{"compound": "SiH₂CH₃* dissociation to SiHCH₃* + H* on the Ti₅Si₃(0001) surface exposing both Si and Ti", "method": "RPBE//rev-vdW-DF2", "remark": "the program warned about an electronic state", "E_a from the adsorbed reactant [eV]": 0.83}
{"compound": "HfO₂", "space_group": "No. 29", "system": "complex of a Mg atom occupying a Hf lattice site and a Mg atom occupying a Hf lattice site (Mg_Hf–Mg_Hf), charge -1, spin 1/2, about C1 symmetry, nucleus: Mg with 7 O at 1.95 to 2.35 Å, part of the defect, 2.06 Å from the atom with the most spin", "method": "DD-PBE0 on HSE06 geometries", "remark": "this charge is never the stable one; the electron may be partly the host's own", "spin density integrated over the atom's Voronoi cell [electrons]": -0.002}
{"compound": "the aqueous equilibrium [Sc(C3H2O4)(H2O)4]⁺ + H2O ⇌ [Sc(C3H2O4)(OH)(H2O)4] + H⁺", "system": "ligand, in any protonation state: malonate", "method": "PBE0-D3(BJ)/SMD//B3LYP-D4 with 12 explicit outer waters", "remark": "the same calculation in ωB97M-V/SMD missed its lab check; the method's mean absolute error on like measurements is 2.2 log units", "acid dissociation exponent at 25 °C": 9.2}
{"compound": "bare, unpassivated (100) MgO", "system": "surface Mg atom (bonded to 5 O, and to F of the adsorbate; 0.2 Å above the adsorbate-free surface's top heavy atom; one of 2 alike) beside reacted NF3 (split into FN (on Mg and O) and 2 × F (on Mg)), at a coverage of 0.71/nm²", "method": "r2SCAN+rVV10", "remark": "other products may be lower", "d_min(Mg–O) [Å]": 1.96, "longest Mg–O bond length [Å]": 2.37, "Mg–F(ads) bond length [Å]": 1.89}
{"compound": "a-GaZnO (Ga:Zn = 1:1)", "system": "Ga atom (neighbours O at 1.83, 1.83, 1.86 and 1.86 Å; nearest metal Ga at 3.05 Å; 4.16 Å from the defect) at an O vacancy with one H 3.2 Å away (charge 0; as H on metal; the missing O was bonded to 2 Ga and 1 Zn; the metals nearest to the vacant site are Ga at 1.6 Å, Zn at 1.7 Å, Zn at 2.6 Å, Ga at 3.1 Å and Ga at 3.2 Å)", "method": "DFT (r2SCAN)", "remark": "not checked against measurements; a learned potential made the glass; this method's Ga and In couplings were 30 to 70% too small in two measured radicals; the isotropic part lacks core polarization; this form is never the stable one in HSE06", "a_iso for ⁶⁹Ga [MHz]": 33.9, "smallest-magnitude principal value of the ⁶⁹Ga hyperfine tensor [MHz]": 31.9, "intermediate-magnitude principal value of the ⁶⁹Ga hyperfine tensor [MHz]": 32.3, "gallium-69 principal hyperfine parameter A of largest magnitude [MHz]": 37.4}
{"compound": "Si(OH)₃-OSi(CH₃)₃ cluster (model of a silylated oxide or low-k film) undergoing Si-O bond scission by H₃O⁺ acid hydrolysis in water", "system": "1 M etchant, 3 more waters treated explicitly, associative channel", "method": "PBE0-D3(BJ)/SMD//B3LYP-D4", "remark": "this method missed its lab check; the change with temperature is unreliable; probably too high, as the hydronium must stay beside the bond", "log10(k_Eyring/s⁻¹) per bond at 80 °C with 1 mol/L etchant": -2.3, "log10(k_Eyring/s⁻¹) per bond at 160 °C with 1 mol/L etchant": -1.5}
{"compound": "aqueous cleavage of the Si-O bond of Si(OH)3-OB(OH)3⁻ (a cluster model of borosilicate glass) by two HF", "system": "1 M pre-complexed etchant, +3 explicit H2O, associative route", "method": "ωB97M-V/SMD//B3LYP-D4", "remark": "this method missed its lab check; the change with temperature is unreliable", "ΔG‡ at 80 °C (maximum rise in G from the reactants or any prior minimum) [kJ mol⁻¹]": 56.8, "log10 of the Eyring rate constant per bond (s⁻¹) at 80 °C and 1 M preassociated etchant": 4.5}
{"compound": "clean rutile TiO₂(110) surface", "system": "ligand transfer O* + SF4 → O-SF3* + F*, which hands F to a top Ti atom (originally bonded to 5 O), 1.15 nm² surface cell", "method": "r2SCAN+rVV10", "remark": "not checked against measurements; no saddle was found; sensitive to the slab's thickness; the barrier from the intact adsorbed state is unknown", "activation energy from the initial state [eV]": 0.00}
{"compound": "low-density amorphous InGaZnO₄ (5.24 g/cm³)", "system": "O atom (bonded to 1 In, 1 Ga and 1 Zn; 3.66 Å from the defect) at interstitial H (charge -1; as a hydroxyl; nearest metals Zn at 2.6 Å, In at 2.7 Å, Ga at 3.4 Å, Ga at 3.5 Å and Zn at 3.6 Å)", "method": "DFT (r2SCAN)", "remark": "not checked against measurements; a learned potential made the glass; metals trap two of the electrons, and in HSE06 such forms are almost never as stable as charge +1; includes a lasting rearrangement of the glass; without the cell's charged background, about 0.2 eV higher per unit of positive charge; with the core hole its sign may differ", "initial-state O 1s binding energy relative to the average for oxygen in the defect-free film [eV]": 0.37, "change in the atom's initial-state O 1s binding energy on introducing the defect [eV]": 0.43}
{"compound": "polar o-Hf₀.₅Zr₀.₅O₂ with 12.5% of the cations replaced by Y and 3.12% of the O sites left vacant as compensation", "system": "0% biaxial strain relative to the polar phase's (111) plane, lowest-energy orientation for this phase, one Hf₁₄Zr₁₄Y₄O₆₂ SQS cell", "method": "DFT-PBEsol", "remark": "not checked against measurements", "pseudocubic lattice parameter, shortest axis [Å]": 5.080, "intermediate pseudocubic lattice parameter [Å]": 5.126, "largest of the three pseudocubic cell lengths [Å]": 5.238}
{"compound": "third transition state in the aqueous cleavage of the Ge-O bond of Ge(OH)3-OSiH3 (a cluster model of SiGe's oxide) by OH⁻", "system": "6 further explicit waters, etchant at 1 mol/L, associative path; at this point: Ge-O breaks", "method": "B3LYP-D4/C-PCM", "length of the Ge–O bond to the leaving group [Å]": 2.555, "imaginary frequency (absolute value) [cm-1]": 87}
{"compound": "gas-phase abstraction channel Ni(dmap)2 + OH → Ni(CH₃N(CH₂)CH₂CH(CH₃)O)(dmap) + H₂O", "system": "dmap: 1-dimethylamino-2-propoxide", "method": "PBE0-D3(BJ)//ωB97X-D3(BJ) (ωB97X-V for some structures)", "remark": "the same calculation in ωB97M-V missed its lab check on activation energies", "enthalpy of the doublet transition state relative to the separated reactants at 298 K [kJ mol⁻¹]": -59.6}
{"compound": "reaction of H₃O⁺(aq) with the InN model cluster In(OH)F(H₂O)-NHIn(OH)₂(H₂O) that hydrolyzes the In–N bond", "system": "hydrolysis in 1 M etchant with 3 extra explicit solvent waters", "method": "ωB97M-V/C-PCM//B3LYP-D4", "remark": "this method missed its lab check; the metal has fewer neighbors than in many solids, so may react far more easily than its film; the metal may hold too few waters; ωB97M-V's barriers on metals are below measured ones; forms with a further bridge, which can be much lower, were left out", "log10(k_Eyring/s⁻¹) per bond at 25 °C with 1 mol/L etchant": -2.6}
{"compound": "the reaction SiH2I2* → SiHI2* + H* on Si-terminated tetragonal WSi2(112) precovered with 8.0 Cl per nm²", "system": "1.24 nm² cell", "method": "RPBE//rev-vdW-DF2", "remark": "the surface itself rearranges; the layer rearranges into a lower form than its reference; the layer has a lower arrangement that the search missed; counts from the reactant's rearranged layer; the top may be too high, as its layer is in a higher form than the reactant's; may include a further rebuilding of the surface; no saddle was found on the path", "height of the proposed path's energy maximum above the individually adsorbed products [eV]": 0.26}
{"compound": "a rearranged form of bare C54-TiSi2(001), after adsorbing 15.3 S per nm²", "system": "1.57 nm² cell", "method": "r2SCAN+rVV10", "remark": "a rebuilt layer, which a real surface needn't reach; from a provisional projection", "mean ICOHP of the intact Ti–Si back bonds before modification, for surface Ti bonded to 1 S of the added atoms [eV]": -1.53, "average Ti-Si back-bond ICOHP after surface modification (unbroken bonds, surface Ti with 1 added S) [eV]": -1.50}
{"compound": "Ti(OiPr)4 adsorbed on W(110), with half a layer of O in threefold hollows (2×1)", "system": "undissociated, 0.59 molecules/nm²", "method": "rev-vdW-DF2", "remark": "not checked against measurements", "E_ad (negative values indicate attraction to the surface) [eV]": -2.02}
{"compound": "the reaction cyclo[C(CH2)CCCHCH(O)]* + O* → cyclo[C(CH)CCCHCH(O)]* + OH* on Ir(100)", "method": "rev-vdW-DF2", "remark": "not checked against measurements", "reaction energy with each species adsorbed separately [eV]": 0.23}
{"compound": "fluorinated bixbyite In₂O₃(111), F areal density 3.4 × 10¹⁴ cm⁻²", "system": "ligand transfer F* + Al(CH3)3 → CH3* + AlF(CH3)2, which hands CH3 to a top In atom (originally bonded to 3 O and 3 F; already with 2 CH3 in place of as many F; already 2.7 Å from its original site), 1.78 nm² surface cell", "method": "ωB97M-V//r2SCAN+rVV10", "remark": "not checked against measurements; other bonds change too", "reaction energy at infinite separation of both reactants and products [eV]": -0.68, "energy of the adsorbed products relative to the separated reactants, before desorption [eV]": -3.47, "energy of the desorbed gaseous product relative to its adsorbed state [eV]": 2.79}
{"compound": "4H-SiC", "space_group": "P63mc", "system": "Be on Si's site next to Be on Si's site, 4H polytype, charge -1, spin 1/2, on the hexagonal site of Si and the hexagonal site of Si, about C1 symmetry, nucleus: C with 3 Si at 1.86 to 1.87 Å, with the most spin", "method": "r2SCAN on HSE06 geometries", "remark": "in a test radical the isotropic part was over 25% off the all-electron value", "isotropic ¹³C hyperfine coupling constant [MHz]": 86.6, "axial component b of the carbon-13 hyperfine tensor (A∥ = a + 2b) [MHz]": 45.9}
{"compound": "near-interface V_S–H defect in an a-Al₂O₃/ML MoS₂ stack", "system": "at a depth of 1.5 Å in single-layer MoS₂ from interface 1", "method": "HSE06+D3(BJ)", "remark": "one site in one model", "integrated spin density in charge state 0 [Bohr magnetons]": 1, "d(H–Mo), shortest bond of the H atom, q = 0 [Å]": 1.919, "IAO charge of the H atom, charge state 0 [e]": -0.21, "Hirshfeld spin on the main spin-bearing atom, Mo, q = 0 [Bohr magnetons]": 0.74}
{"compound": "hydrogen-terminated silicon (100)-(2×1) with one hydrogen atom at each end of every dimer", "system": "band of the Si-H stretch of SiH bonded to three Si (the 3rd highest in wavenumber of 3 such; one mode per cell) at the reacting site after the step Si-H* + Ir(acac)3 → Si-Ir(acac)2* + Hacac, cell area 1.2 nm²", "method": "DFT-PBEsol", "remark": "the product may have lower forms", "harmonic vibrational wavenumber ν̃ [cm-1]": 2072}
{"compound": "dissociation step *RhCl(CO)₂ → *RhCl(CO) + *CO on O/Rh(211) with 7.5 O atoms per nm² already on the surface", "system": "surface cell area 1.07 nm²", "method": "r2SCAN+rVV10//rev-vdW-DF2", "remark": "the same calculation in rev-vdW-DF2 missed its lab check on clean surfaces' barriers; the barrier may be too high, as the path starts above the reactants' lowest state; the layer rearranges into a higher form than its reference, and a lower one may exist; the slab's lower magnetic state isn't used", "transition-state level on the energy profile, with the gas-phase reactant as zero [eV]": -2.88, "transition-state energy relative to that on the clean surface, both referenced to the gas phase [eV]": 1.99}
{"compound": "(0001) surface of α-Al₂O₃, hydroxylated with 15.3 bridging OH per nm²", "system": "reaction O-H* + B(NMe2)3 → O-B(NMe2)2* + HNMe2 (first ligand exchange), 1.37 nm² supercell", "method": "r2SCAN+rVV10", "remark": "this method missed its lab check on barriers", "ΔE‡ relative to the adsorbed reactants [eV]": 1.90, "ΔE‡ relative to separated reactants [eV]": 1.08, "backward activation energy from the adsorbed product complex [eV]": 1.31, "overall ΔE‡ including the desorption step (greatest rise from any state to any that follows it) [eV]": 1.90}
{"compound": "bare Re(0001)", "system": "ordered monolayer of the carboxylic acid C5H10O2 (R-COOH → RCOO* + ½ H2, R = butyl), 5.08 molecules per nm², 1 per cell", "method": "BEEF-vdW on rev-vdW-DF2 geometries", "remark": "this kind of calculation missed its lab check; such changes were mostly too negative", "work function shift ΔΦ on coating [eV]": -1.71}